Crystal	Functional	Nearest surface Ir distance from adsorbate C [Å]	Maximum C-C bond length within the adsorbate [Å]	r_max(C–H), adsorbate-internal bonds [Å]
adsorbed CHCCHCHC on Ir(100)	rev-vdW-DF2	1.90	1.46	1.10